Calculated properties

formula & symmetry & theory & result \\
\hline
TaNbP2 & Pmm2 & HSE06 & electronic DOS in a window of about ±0.2 eV centered on the Fermi energy 0.068 states/eV per atom; G$_{VRH}$ 126.4 GPa; Young's modulus E in the Hill approximation 317.4 GPa; Poisson's ratio from the Hill-averaged bulk and shear moduli 0.255; polycrystalline longitudinal sound velocity 6.566 km s⁻¹; transverse wave speed c$_T$ in a polycrystalline solid 3.764 km s⁻¹ \\
Y4GaPS2 & P2/m & HISS+SOC & electronic DOS in a window of about ±0.2 eV centered on the Fermi energy 0.164 states/eV per atom \\
Ru$_2$YGeP & I4mm & LAK & electronic DOS in a window of about ±0.2 eV centered on the Fermi energy 0.323 states/eV per atom \\
In$_4$AsSb$_3$ & P3m1 & mBEEF & electronic DOS in a window of about ±0.2 eV centered on the Fermi energy 0.031 states/eV per atom \\
Pd2AgZn & Fm-3m & HSE06 & electronic DOS in a window of about ±0.2 eV centered on the Fermi energy 0.129 states/eV per atom \\
NiMo & Pmma & rVV10 & electronic DOS in a window of about ±0.2 eV centered on the Fermi energy 0.942 states/eV per atom; avg. Fermi velocity v$_F$ 3.244 10⁵ m/s \\
AgAu$_5$ & P$\bar{6}$2m & r2SCAN+SOC & electronic DOS in a window of about ±0.2 eV centered on the Fermi energy 0.286 states/eV per atom \\
CsC$_2$ & I4/mmm & r2SCAN+SOC & electronic DOS in a window of about ±0.2 eV centered on the Fermi energy 0.802 states/eV per atom; avg. Fermi velocity v$_F$ 2.889 10⁵ m/s \\